Calculated properties

SOGGA predicts that Zn2CdHgAs8 [C222] has an enthalpy of mixing ΔH_mix from the F222 end members ZnCdAs4 and ZnHgAs4 of 0.222 meV/atom.